Calculated properties

With DFT-r2SCAN, we obtain for Fe₂LiF₆ (P4₂/mnm) a B0 of 89 GPa.
Calculations on Bi₂CsF₇ (C2/c) with DFT-PBE yield an atomic volume of 20 Å^3/atom.